AlAs₄B₄Ga₃N₄ (P6̄m2, No. 187) was studied in MACE-MPA-0+D3(BJ) (machine-learned potential) (remark: doubtful: the cell and its end members may not have kept one structure), where its energy of mixing from AlBNAs and GaBNAs in the P-6m2 structure equals 7.217 meV/atom.